With r2SCAN+rVV10, we obtain for NaSrCd2GeBi in P21/m, No. 11 a magnetization M of 0.00 μB per atom.